Calculated properties

elemental silicon, O_i–Te_Si pair, charge +1, spin 1/2, about Cs symmetry, nucleus: Si with 3 Si at 2.33 to 2.34 Å and 1 Te at 2.58 Å, 4.44 Å from the atom with the most spin
functional: DD-PBE0 on HSE06 geometries
remark: probably depends on the cell's size; the isotropic part lacks core polarization
isotropic ²⁹Si hyperfine parameter A_iso: -6.59 MHz
axial spin-dipolar term b of the ²⁹Si A-tensor (A∥ = a_iso + 2b): -6.67 MHz

4H-carborundum, vanadium substitutional on Si next to an Al substitutional on Si, 4H polytype, charge -1, spin 1/2, on the hexagonal site of Si and the quasi-cubic site of Si, about Cs symmetry, nucleus: Si with 4 C at 1.84 to 1.90 Å, 3.11 Å from the atom with the most spin, mean of 2 alike
functional: DD-PBE0 on HSE06 geometries
remark: the isotropic part lacks core polarization
isotropic ²⁹Si hyperfine parameter A_iso: -28.9 MHz
axial spin-dipolar term b of the ²⁹Si A-tensor (A∥ = a_iso + 2b): -1.66 MHz

β-trisilicon tetranitride (P6_3/m), Ti_Si–P_Si pair, charge 0, spin 1/2, about C1 symmetry, nucleus: Si with 4 N at 1.73 to 1.74 Å, 4.59 Å from the atom with the most spin
functional: hybrid DFT (HSE06)
remark: the isotropic part lacks core polarization
isotropic ²⁹Si hyperfine parameter A_iso: -8.70 MHz
axial spin-dipolar term b of the ²⁹Si A-tensor (A∥ = a_iso + 2b): -0.67 MHz

hafnium(IV) silicate (I4_1/amd), point defect Co_Hf, charge +1, spin 3, about C1 symmetry, nucleus: Si with 4 O at 1.59 to 1.67 Å, 3.34 Å from the atom with the most spin
functional: hybrid DFT (HSE06)
remark: a lower, rearranged state exists; the ground state is unsure; the isotropic part lacks core polarization
isotropic ²⁹Si hyperfine parameter A_iso: 4.84 MHz
axial spin-dipolar term b of the ²⁹Si A-tensor (A∥ = a_iso + 2b): -0.26 MHz

low quartz (silicon(IV) oxide), Na_i–Hf_Si pair, charge 0, spin 1/2, about C1 symmetry, nucleus: Si with 4 O at 1.58 to 1.64 Å, 3.52 Å from the atom with the most spin
functional: PBEsol on HSE06 geometries
remark: this charge is never the stable one; the isotropic part lacks core polarization
isotropic ²⁹Si hyperfine parameter A_iso: -13.8 MHz
axial spin-dipolar term b of the ²⁹Si A-tensor (A∥ = a_iso + 2b): -0.69 MHz

zinc-blende SiGe (F-43m), Sn on Ge's site next to a vacancy of Si, an ordered alloy, charge -1, spin 1/2, about Cs symmetry, nucleus: Si with 3 Ge at 2.39 to 2.45 Å and 1 Sn at 2.73 Å, 4.25 Å from the atom with the most spin
functional: hybrid DFT (HSE06)
remark: sensitive to the k-mesh; rough, as it's sensitive to the k-mesh; the isotropic part lacks core polarization
isotropic ²⁹Si hyperfine parameter A_iso: 43.4 MHz
axial spin-dipolar term b of the ²⁹Si A-tensor (A∥ = a_iso + 2b): 3.60 MHz